Relaxed structures from a DFT study of the reaction Ga(CH3)3(g) → Ga(CH3)2* + CH3* (dissociative adsorption; Ga(CH3)2 goes to the N atom and CH3 to the Ga atom) at two bonded surface atoms (bare Ga and bare N) on clean GaN(10-10), strained by −1.5% in its plane

They can include metastable forms and reference structures, such as a clean host or a free molecule. Learned potentials proposed many of the starting structures, and made any amorphous part.

A slab (C3Ga49H25N48), relaxed in r2SCAN+rVV10 with the first 48 atoms held:
125
Lattice="12.517 0 0 0 10.193 0 0 0 25" pbc="T T F"
H 0 4.592 6
H 3.129 4.592 6
H 6.258 4.592 6
H 9.388 4.592 6
H 0 9.689 6
H 3.129 9.689 6
H 6.258 9.689 6
H 9.388 9.689 6
H 0 2.244 6.53
H 3.129 2.244 6.53
H 6.258 2.244 6.53
H 9.388 2.244 6.53
H 0 7.341 6.53
H 3.129 7.341 6.53
H 6.258 7.341 6.53
H 9.388 7.341 6.53
Ga 0 0 7.487
Ga 3.129 0 7.487
Ga 6.258 0 7.487
Ga 9.388 0 7.487
N 0 1.92 7.487
N 3.129 1.92 7.487
N 6.258 1.92 7.487
N 9.388 1.92 7.487
Ga 0 5.096 7.487
Ga 3.129 5.096 7.487
Ga 6.258 5.096 7.487
Ga 9.388 5.096 7.487
N 0 7.016 7.487
N 3.129 7.016 7.487
N 6.258 7.016 7.487
N 9.388 7.016 7.487
Ga 1.565 2.548 8.414
Ga 4.694 2.548 8.414
Ga 7.823 2.548 8.414
Ga 10.952 2.548 8.414
N 1.565 4.468 8.414
N 4.694 4.468 8.414
N 7.823 4.468 8.414
N 10.952 4.468 8.414
Ga 1.565 7.645 8.414
Ga 4.694 7.645 8.414
Ga 7.823 7.645 8.414
Ga 10.952 7.645 8.414
N 1.565 9.565 8.414
N 4.694 9.565 8.414
N 7.823 9.565 8.414
N 10.952 9.565 8.414
N 1.565 1.899 10.234
N 4.694 1.898 10.229
N 7.823 1.899 10.234
N 10.952 1.895 10.231
N 1.566 6.995 10.232
N 4.694 7.001 10.226
N 7.822 6.995 10.232
N 10.952 6.998 10.243
Ga 1.562 5.053 10.261
Ga 4.694 5.063 10.251
Ga 7.825 5.053 10.262
Ga 10.952 5.055 10.264
Ga 1.563 10.145 10.264
Ga 4.694 10.146 10.261
Ga 7.825 10.145 10.264
Ga 10.952 10.14 10.266
Ga 3.133 2.529 11.144
Ga 6.255 2.529 11.144
Ga 9.39 2.538 11.146
Ga 12.515 2.538 11.146
Ga 3.131 7.646 11.149
Ga 6.257 7.646 11.149
N 0.001 4.459 11.213
N 3.14 4.45 11.204
N 6.248 4.45 11.205
N 9.387 4.459 11.213
Ga 0.008 7.631 11.166
Ga 9.381 7.631 11.166
N 0.001 9.55 11.21
N 3.13 9.566 11.209
N 6.258 9.566 11.209
N 9.387 9.55 11.21
N 3.149 1.889 13.04
N 6.238 1.89 13.04
N 9.39 1.868 13.024
N 12.515 1.868 13.024
N 3.132 6.986 12.996
N 6.256 6.986 12.997
Ga 9.39 5.05 13.138
Ga 12.514 5.05 13.138
Ga 3.103 5.072 13.078
Ga 6.284 5.072 13.079
N 0.015 6.977 13.057
N 9.373 6.977 13.057
Ga 0.006 10.131 13.133
Ga 3.139 10.137 13.136
Ga 6.248 10.137 13.137
Ga 9.382 10.131 13.133
Ga 1.561 2.659 13.704
Ga 4.694 2.687 13.747
Ga 7.827 2.659 13.704
Ga 10.952 2.667 13.712
Ga 10.953 7.768 13.728
Ga 4.694 7.745 13.768
Ga 1.59 7.762 13.788
Ga 7.798 7.762 13.787
N 1.574 4.442 13.961
N 7.813 4.442 13.962
N 4.693 4.517 14.017
N 10.952 4.452 13.991
N 4.694 9.545 13.995
N 1.571 9.565 13.988
N 7.817 9.565 13.988
N 10.952 9.554 13.985
H 2.196 6.135 15.541
H 7.186 6.133 15.549
H 3.168 7.652 15.836
H 6.214 7.651 15.838
Ga 4.69 5.405 15.903
C 3.038 6.59 16.08
C 6.34 6.589 16.083
H 3.794 3.186 16.823
H 5.572 3.179 16.818
C 4.686 3.788 17.031
H 2.773 6.578 17.142
H 6.6 6.578 17.147
H 4.691 3.997 18.103
